Computed values

ScNb3S6 (space group P6322); r2SCAN; B0 94 GPa
Zr2PbC MAX phase; r2SCAN; B0 125 GPa
scandium zirconium nickel silicide (ScZrNiSi2) (space group C2/m); r2SCAN; B0 145 GPa
CaYPd intermetallic (space group C2/m); r2SCAN; B0 48 GPa
FePt2 intermetallic (space group Cmcm); r2SCAN; B0 229 GPa
BaCu2In5 (space group Immm); r2SCAN; B0 55 GPa
Pd4CuAl (space group C2/m); r2SCAN; B0 174 GPa
Co8Ni (space group I4/mmm); r2SCAN; B0 205 GPa
Hf (space group P6_3/mmc); r2SCAN; B0 110 GPa [experiment: Hf (phase not stated): bulk modulus = 109 GPa (measurement temperature between 1 and 300 K)]
ordered Sr0.875Ca0.125 (space group Fm-3m); r2SCAN; B0 12 GPa
yttrium silver molybdenum oxide (YAgMo2O8) (space group P-1); r2SCAN; B0 73 GPa
Mg8Zn2Al intermetallic (space group Immm); r2SCAN; B0 47 GPa